DFT results

Q: What does r²SCAN+rVV10 give for the reaction [C4H9S]* + Mo(CO)6 → [C4H9S]Mo(CO)5* + CO at a full inhibitor layer of butanethiol (bound by BuSH → C4H9S* + ½ H2; 5.6 per nm²), less one molecule per cell, on clean (100) surface of TiN (1.78 nm² periodic slab model) (remark: an unconfirmed saddle; the reference layer relaxed to a lower form)?
A: The q$_{B}$(reacting S, TS) from Bader charge analysis is -0.55 e, the q$_{B}$(reacting Mo, TS) from Bader charge analysis is 1.48 e and the q$_{B}$(reacting C, TS) from Bader charge analysis is 1.01 e.

Q: What does r²SCAN+rVV10 give for the reaction C2H5S* + H2 → C2H6S + H* at a full inhibitor layer of diethyl sulfide (bound by Et2S → C2H5S* + C2H5*; 2.5 per nm²) on bare ruthenium(0001) (1.57 nm² periodic slab model) (remark: the reference surface relaxed to a lower form)?
A: The q$_{B}$(reacting S, TS) from Bader charge analysis is -0.26 e.